First-principles data

Ta2GaC (space group R3m) / r²SCAN / first-neighbor distance r(Ta–C): 2.17 angstrom / first-neighbor distance r(Ta–Ga): 2.80 angstrom
BaCrF5 (space group P2_12_12_1) / r2SCAN+U / first-neighbor distance r(Cr–F): 1.88 angstrom / first-neighbor distance r(Ba–F): 2.67 angstrom
cubic nickel disulfide / r²SCAN / smallest sulfur–sulfur separation d_min: 2.07 angstrom / first-neighbor distance r(Ni–S): 2.40 angstrom
Fe2RhSe4 (space group C2/m) / r2SCAN+rVV10 / first-neighbor distance r(Fe–Se): 2.43 angstrom / first-neighbor distance r(Rh–Se): 2.53 angstrom
wurtz-stannite Ag2CdSiS4 / r²SCAN / first-neighbor distance r(Si–S): 2.13 angstrom / first-neighbor distance r(Ag–S): 2.52 angstrom / first-neighbor distance r(Cd–S): 2.53 angstrom
Cr2SiO4 (space group Fddd) / r2SCAN+U / first-neighbor distance r(Si–O): 1.63 angstrom / first-neighbor distance r(Cr–O): 2.00 angstrom
Y4GeN3 (space group P63/mmc) / r²SCAN / first-neighbor distance r(Y–N): 2.37 angstrom / first-neighbor distance r(Y–Ge): 3.04 angstrom
CrTiV2O10 (space group P-4m2) / r2SCAN+rVV10 / first-neighbor distance r(V–O): 1.59 angstrom / first-neighbor distance r(Cr–O): 1.64 angstrom / first-neighbor distance r(Ti–O): 1.82 angstrom
MnCo2 (space group Cmcm) / r²SCAN / smallest cobalt–cobalt separation d_min: 2.38 angstrom / first-neighbor distance r(Mn–Co): 2.47 angstrom
PtCrTe4 (space group P2/m) / r2SCAN+rVV10 / first-neighbor distance r(Pt–Te): 2.69 angstrom / first-neighbor distance r(Cr–Te): 2.70 angstrom
rocksalt calcium sulfide (space group Fm-3m) / r²SCAN / first-neighbor distance r(Ca–S): 2.85 angstrom
copper germanium selenide (space group Cc) / r²SCAN / first-neighbor distance r(Ge–Se): 2.37 angstrom / first-neighbor distance r(Cu–Se): 2.39 angstrom